formula; space group; system; measured; theory; remark; result
SnSTe; P21/c, no. 14; -; -; DFT-LDA; doubtful: it includes the strain energy of another functional's geometry; formation energy from the elements -0.17 eV atom⁻¹
MgCd2Se3; C2/m; Bi substituting for Se (next to 5 Cd and 1 Mg), 1 in 18; -; mBEEF; -; calculated gap between the highest occupied and lowest unoccupied levels 0.000 eV
MgPb2SSe2 (100); Imm2, no. 44; 8.1 Å film; -; DFT (PBEsol); -; surface energy σ 0.47 J/m^2
Mn2Ni3Ge; R-3m; -; -; DFT-LDA; -; "density of states N(E) averaged over approximately EF ± 0.4 eV 0.648 states/eV per atom; electron spin polarization in an energy window around EF -23.83 %; highest spin moment of any atom 3.908 Bohr magnetons"
CoPtSi2 (001); P21, no. 4; 9.4 Å film; -; DFT (r2SCAN); -; work function φ 5.13 eV
WMo3Se4Te4; Pmm2; neutral Se vacancy (next to 3 Mo), 24-atom cell, from the pure elements; -; hybrid DFT (HSE06); doubtful: it includes the strain energy of another functional's geometry; formation energy 3.23 eV
CrPd4; I4/m, no. 87; -; -; DFT (PBEsol); not the ground state; "density of states N(E) averaged over approximately EF ± 0.2 eV 1.290 states/eV per atom; electron spin polarization in an energy window around EF 57.96 %; highest spin moment of any atom 2.873 Bohr magnetons"
LaIrAl; Pnma, no. 62; v_{Al}^{0}, 24-atom cell, from the pure elements; -; rMS-RPBEl; doubtful: it includes the strain energy of another functional's geometry; formation energy 2.33 eV
Si3CGe2; C2221, no. 20; C_{Si}^{0} (next to 1 C), 24-atom cell, from the pure elements; -; MACE-MPA-0 (machine-learned potential); -; formation energy 1.96 eV
FePd3Cu (110); Cmcm, no. 63; 7.6 Å film; -; DFT (PBEsol); -; "density of states N(E) averaged over approximately EF ± 0.2 eV 0.714 states/eV per atom; highest spin moment of any atom 3.308 Bohr magnetons"
AuCu2Sn3; P63/mmc, no. 194; -; -; DFT (PBEsol); -; "lattice constant a 4.187 Å; lattice parameter c 15.52 Å"
CuGeAsS; R3m; P substituting for As, 6.25% P; -; r2SCAN+D3(BJ)+SOC; -; density of states N(E) averaged over approximately EF ± 0.4 eV 0.084 states/eV per atom
cadmium bromide; P63mc, no. 186; ultrathin sheet, 2 layers; -; G0W0+BSE; -; "Eb (lowest direct exciton) 0.822 eV; lowest bright exciton energy 4.944 eV"
tetragonal Cl1 Lu1 O4 Sb2; P4/mmm, #123; neutral Sb-on-Lu antisite, 32-atom cell; -; SCAN0; -; "calculated largest gap near EF 2.656 eV; calculated gap between the highest occupied and lowest unoccupied levels 2.656 eV"
BaZn2; Imma, no. 74; -; -; DFT (PBEsol); -; formation energy from the elements -0.18 eV atom⁻¹
Fe2CoRu5Ga8; I4/mmm, no. 139; -; -; MACE-MPA-0 (machine-learned potential); -; V/N 13.6 Å3/atom
Sn8Bi2As3P; Pm; -; -; hybrid DFT (HSE06); -; calculated band-gap energy 0.00 eV
YNi4Sn6 (001); I-42m, no. 121; 4.6 Å film; -; DFT (r2SCAN); -; density of states N(E) averaged over approximately EF ± 0.2 eV 0.872 states/eV per atom
stannite copper zinc germanium sulfide; I-42m, no. 121; -; band gap 2.25 eV (stannite, 300 K, direct); hybrid DFT (HSE06); -; "calculated largest gap near EF 1.685 eV; calculated gap between the highest occupied and lowest unoccupied levels 1.685 eV"
Rh4Co5; I4/mmm, no. 139; -; -; rMS-RPBEl; -; "density of states N(E) averaged over approximately EF ± 0.2 eV 1.058 states/eV per atom; electron spin polarization in an energy window around EF -12.55 %; highest spin moment of any atom 1.941 Bohr magnetons"
Ca2AuNi3Ge4; P-4m2; neutral Ge-on-Ni antisite (4-fold site), 30-atom cell, from the pure elements; -; hybrid DFT (HSE06); -; formation energy 0.00 eV
Au7Sb3; P-1, no. 2; v_{Au}^{0} (site 1 of 4), 30-atom cell; -; rev-vdW-DF2; -; density of states N(E) averaged over approximately EF ± 0.4 eV 0.386 states/eV per atom
TiMnIrSn (110); F-43m, no. 216; 4.4 Å film; -; DFT (r2SCAN); doubtful; "average nearest-neighbor distance ⟨dNN⟩ 2.596 Å; slab thickness between the outermost nuclei 3.126 Å; minimum distance between any two atoms 2.521 Å"
Pt7AlGe2; I4/mmm; (100) surface, 7.9 Å film; -; DFT (PBEsol); -; density of states N(E) averaged over approximately EF ± 0.2 eV 0.558 states/eV per atom
Zn2Ge3O8; -; (100) film, about 10 Å thick (on the ordered crystal's own axes), with Cu for the outermost Zn; -; DFT (r2SCAN); -; E_vac − E_CBM 6.05 eV
Rb2HOCl; P21/m; (100) surface, 12.5 Å film; -; PBEsol+D3(BJ); -; E_vac − E_VBM 4.19 eV
BaAg2InSe4; I-42m, no. 121; v_{In}^{0}, 32-atom cell, from the pure elements; -; mBEEF; doubtful: it includes the strain energy of another functional's geometry; formation energy 3.82 eV
Ta4FeP; P4/mcc, no. 124; Nb_{Ta}, 1 in 16; -; PET-MAD-S 1.6 (machine-learned potential); -; substitution energy E_sub 0.02 eV
Cu3ZnAl2; Imma, no. 74; Zn_{Cu}^{0} (14-fold site), 24-atom cell, from the pure elements; -; DFT (PBEsol); -; formation energy 0.88 eV
MgPd2Ga; Fm-3m, no. 225; Pd_{Mg}^{0}, 32-atom cell; -; hybrid DFT (HSE06); -; density of states N(E) averaged over approximately EF ± 0.4 eV 0.305 states/eV per atom
Ba2SrRuO6; R-3, no. 148; -; -; HISS; not the ground state; highest spin moment of any atom 1.297 Bohr magnetons
ZrCuGaSe3; Cmcm, no. 63; -; -; DFT (PBEsol); doubtful; orientationally averaged effective hole mass (harmonic average) 0.327 m₀